First-principles data

| Formula | Space group | Method | Calculated bandgap energy [eV] |
|---|---|---|---|
| CaSnBi2O8 | Imm2 | TPSS | 0.00 |
| C4H3BrN2 | P21/c | ωB97X | 9.37 |